First-principles data

With r2SCAN+U, we obtain for cubic MoO7P2 [Pa-3] an electron effective mass for density of states calculations of 5.1 m₀, an effective density of states at the conduction band edge at 300 K of 2.9e+20 cm⁻³, an energy distance to the next-lowest conduction band with the same spin orientation of 0.00 eV, an energy separation to the opposite-spin conduction band minimum of 1.16 eV, a hole eff. mass of 12 m₀ and a valence-band density-of-states effective mass of 15 m₀.

Calculations on rhombohedral Br8Ca3Hg [R-3m] with r2SCAN+rVV10 yield an energy above the convex hull of 17 meV atom⁻¹, an atomization energy per atom of 3.45 eV/atom, a density ρ of 4.22 g/cc and a formation energy with SOC of -1.837 eV/atom.

Calculations on Tl3CeBr2Cl6 [P2/m] with r2SCAN+rVV10 yield a calculated direct gap Eg^dir of 0.25 eV and a calculated band gap including spin-orbit coupling of 0.18 eV.

With r2SCAN, we obtain for GaTiVO6 [P42nm] a mean net atomic charge of Ga from Bader analysis of 2.05 e, a mean net atomic charge of Ti from Bader analysis of 2.37 e, a mean net atomic charge of V from Bader analysis of 2.41 e and a mean net atomic charge of O from Bader analysis of -1.14 e.

Calculations on tetragonal ReRuV2 [P4/mmm] with r2SCAN yield an imaginary part of the dielectric constant due to interband transitions at 3 eV of 29 and an imaginary part of the dielectric constant due to interband transitions at 5 eV of 15.

Calculations on monoclinic C3Ta4Y2Zn3 [C2/c] with r2SCAN yield an Y 4d PDOS per atom integrated over occupied states of 2.3, a band center ε_4d − EF of occupied Y states of -2.63 eV, a Ta 5d PDOS per atom integrated over occupied states of 4.0, a band center ε_5d − EF of occupied Ta states of -2.97 eV, a Zn 3d PDOS per atom integrated over occupied states of 9.9 and a band center ε_3d − EF of occupied Zn states of -7.11 eV.

With r2SCAN+rVV10, we obtain for rhombohedral Na3Pu3Se8Sn [R-3m] an E_form of -1.5 eV/atom.

Calculations on monoclinic Br2CCaN2Yb [Cm] with r2SCAN yield an energy above the convex hull of 6 meV atom⁻¹, an atomization energy per atom of 4.96 eV/atom, a density ρ of 4.90 g/cc and a formation energy with SOC of -1.521 eV/atom.

Calculations on rhombohedral Al3FeY2 [R-3m] with r2SCAN yield an average atomic basin volume of yttrium from Bader analysis of 16.6 Å^3, an average atomic basin volume of iron from Bader analysis of 21.4 Å^3 and an average atomic basin volume of aluminum from Bader analysis of 20.7 Å^3.

With r2SCAN+U, we obtain for triclinic Br4Hg2Np [P-1] an energy above the convex hull of 52 meV atom⁻¹ and a density ρ of 6.61 g/cc.

With r2SCAN, we obtain for tetragonal Cr2MoW [P4/mmm] a plasma energy of 5.77 eV, a root-mean-square Fermi velocity of 6.20 ×10⁵ m/s, a bulk resistivity × electron mean free path of 9.67 ×10⁻¹⁶ Ω m², an ωp,min of 5.63 eV, a largest principal value of ωp of 5.85 eV and an electrical resistivity times electron mean free path (ρ·λ) for transport along the best axis of 9.52 ×10⁻¹⁶ Ω m².

With r2SCAN+rVV10, we obtain for triclinic C6H18FeHgN4S5Sb2 [P-1] a shortest N–H bond length of 1.02 Å, a shortest H–C bond length of 1.09 Å, a shortest N–C bond length of 1.47 Å, a shortest N–Fe bond length of 2.08 Å, a shortest Fe–S bond length of 2.35 Å and a shortest Sb–S bond length of 2.41 Å.

Calculations on ZrNbGe [Pnma] with r2SCAN yield an E_form of -0.8 eV/atom.

With r2SCAN, we obtain for La12Ni6Ge [Im-3] an E_form of -0.3 eV/atom.

With r2SCAN, we obtain for BaAg4Al [P-6m2] an imaginary part of the dielectric constant due to interband transitions at 3 eV of 6.5 and an imaginary part of the dielectric constant due to interband transitions at 5 eV of 4.3.

Calculations on orthorhombic Ba3Bi4Pd4 [Immm] with r2SCAN+rVV10 yield a D(EF) of 0.44 per eV per atom.

Calculations on tetragonal Ca3MgSr12 [P4/mmm] with r2SCAN yield a shortest Sr–Mg bond length of 3.96 Å, a dNN(Sr–Sr) of 3.96 Å and a shortest Sr–Ca bond length of 4.20 Å.

With r2SCAN, we obtain for trigonal Co8Mg3Nb [P3m1] a Nb magnetic moment of -0.43 μB.

Calculations on Sr2Mn2O4Te [Pnma] with HSE06 yield a calculated direct gap Eg^dir of 2.53 eV and a calculated band gap including spin-orbit coupling of 2.51 eV.

With r2SCAN with spin–orbit coupling, we obtain for monoclinic C8H6Cl3NO [Pc] a valence-band spin splitting Δv of 0.00 meV and a spin splitting of the conduction band of 0.00 meV.

Calculations on monoclinic Li4O6OsTc [C2] with r2SCAN yield an E_form of -1.8 eV/atom.

With r2SCAN, we obtain for tetragonal Co2NbV [P4/mmm] a real part ε1 of the complex permittivity for 633 nm light of 13 and an imaginary part of the relative permittivity at 633 nm of 24.

With r2SCAN, we obtain for Eu6Mg7H26 [C2/m] a linear pressure coefficient of Eg of 1.0 meV/GPa, a calculated band gap volume deformation potential of -0.04 eV, a calculated dE_g^dir/d ln V of -0.04 eV, a slope of ln(magnetic moment) vs. ln(volume) of 0.01 and a bulk modulus (K) of 42.6 GPa.

With r2SCAN, we obtain for monoclinic CuGeHf2 [P21/m] a Hf 5d PDOS per atom integrated over occupied states of 3.1, a band center ε_5d − EF of occupied Hf states of -1.96 eV, a Cu 3d PDOS per atom integrated over occupied states of 9.6, a band center ε_3d − EF of occupied Cu states of -3.72 eV, a Ge 4s PDOS per atom integrated over occupied states of 1.3 and a band center ε_4s − EF of occupied Ge states of -9.20 eV.